Computed values

[rMS-RPBEl] tetragonal Ag1 As1 Ca1 O4(100) surface (space group No. 82), thickness t = 13.9 Å: electron affinity = 3.5 eV
[MACE-MPA-0+D3(BJ) (machine-learned potential)] triclinic Re1 Se1 Te1 (space group No. 2): formation energy = -0.3 eV per atom
[HSE12] monoclinic O3 Sn1 Ta1(100) surface (space group No. 5), thickness t = 7.7 Å (remark: doubtful: it includes the strain energy of another functional's geometry): surface energy = 0.7 J/m²
[HSE] orthorhombic Ca1 In4 Zn1(110) surface (space group No. 63), thickness t = 13.0 Å: work function = 3.6 eV
[r²SCAN] monoclinic H4 Li3 Na1 Se4 (space group No. 3): formation energy = -0.7 eV per atom
[rSCAN] rhombohedral Pt2 Te3 (space group No. 166), S on the Te site (site 1 of 3), doped with 16.7% sulfur: density of states within about 0.4 eV of the Fermi level = 0.318 states/eV per atom
[r2SCAN+rVV10] trirutile MgBi2O6, Au on the Mg site, on 1 of 4 sublattice sites (remark: doubtful): net spin moment of the cell = 1.038 μB
[r2SCAN+SOC] monoclinic Nb1 Pd2 Pt4 (space group No. 12): volume = 15 Å³ per atom